DFT results

| Compound | Symmetry | Case | Method | Remark | Result |
|---|---|---|---|---|---|
| BaTeO2(SO4) | #113 | - | r²SCAN | - | enthalpy of formation -1.88 eV/atom |
| La5Mn3N8 | #123 | - | r²SCAN | - | enthalpy of formation -1.18 eV/atom |
| MnFe3 | Pm-3m | (110) surface | r²SCAN | - | specific surface energy 2.45 J/m2 |
| Nb4S5 | #36 | - | r2SCAN+rVV10 | - | shear modulus of elasticity 69 GPa; elastic modulus (E) 175 GPa |
| Ba3Si(BF4)4F6 | #1 | - | G0W0 with the Bethe-Salpeter equation (from r2SCAN) | - | theoretical G0W0+BSE optical gap 11.30 eV; lowest direct exciton energy (G0W0+BSE) 11.30 eV; theoretical exciton binding energy E_b accounted for in the optical band gap 1.72 eV |
| ZnGa2Se4 | #112 | - | HSE | - | enthalpy of formation -0.77 eV/atom |
| CaFe6O10 | #2 | - | r2SCAN+U | - | ρ 4.44 g/cc; formation energy with respect to competing phases 24 meV/atom |
| Co2GeO5 | #155 | - | r2SCAN+U | - | ρ 5.12 g/cc; formation energy with respect to competing phases 77 meV/atom |
| Ba2Bi3 | #71 | nonmagnetic calculation | r²SCAN | - | ρ 7.61 g/cc; cohesive energy 3.12 eV/atom; DOS at the Fermi level 0.459 per eV per atom |
| Ni3CuAl4 | #123 | - | r²SCAN | - | bulk modulus B 166 GPa |
| HoCdMnScO6 | #129 | - | r2SCAN+U | - | average volume per atom 11.3 Å³ per atom |
| VCr3Ni3 | I4mm | - | r²SCAN | - | enthalpy of formation -0.01 eV/atom |
| Fe3Sc5O12 | #187 | - | HSE | - | theoretical direct band gap 3.25 eV |
| YCrNbO6 | P2/c | - | r2SCAN+U | the magnetic order is undecided | net spin moment 0.22 μB per atom |
| V2Mn3Ge | #164 | double counting: fixed, bands: r2scan, kelvin: 600 | r2SCAN+DMFT at 600 K with a fixed double counting | - | magnetic-ion character at the poorer band edge in DMFT, set to 0 if gapless or if a wide band determines the gap 0.00 %; DMFT average long-lived local moment per Mn atom 0.50 μ_B |
| Fe8O9(OH)6 | #12 | - | r2SCAN+U+rVV10 | - | theoretical band gap 2.26 eV |
| Co2IrO4 | #164 | - | r2SCAN+U | - | average volume per atom 10.9 Å³ per atom |
| NbO(PO4) | #115 | - | DD-RSH-CAM with spin-orbit coupling | - | theoretical DD-RSH-CAM minimum direct gap minus fundamental gap 0.34 eV |
| Sc2SnTe5 | #8 | nonmagnetic calculation | r2SCAN+rVV10 | - | average volume per atom 30.7 Å³ per atom |
| NbPt3Si | #123 | - | r²SCAN | - | theoretical band gap 0.00 eV |
| In2AlN2 | #166 | - | r²SCAN | - | ρ 5.93 g/cc; formation energy with respect to competing phases 215 meV/atom; cohesive energy 4.07 eV/atom; DOS at the Fermi level 0.32 per eV per atom |
| Li2RuVO6 | Pc | (010) surface | r²SCAN | - | specific surface energy 1.01 J/m2 |
| MnTi3N4 | #221 | - | GGA-PBEsol | - | maximum local moment m_max 2.66 μ_B; saturation magnetic polarisation J_s 0.46 T; unsigned degree of spin polarisation at E_F 14 %; lowest energy among non-FM spin configurations, referenced to FM 41 meV per magnetic atom |
| HfFe3 | #166 | - | r²SCAN | - | ρ 10.30 g/cc; formation energy with respect to competing phases 38 meV/atom; cohesive energy 5.25 eV/atom; DOS at the Fermi level 0.38 per eV per atom |